DFT results

Crystal & Symmetry & Functional & Volume [Å³ per atom] \\
\hline
monoclinic K4ReO4 & C2/m, monoclinic & r2SCAN & 19.5 \\
tetragonal Cu15Au4Ga & P4/mmm, tetragonal & r2SCAN & 12.8 \\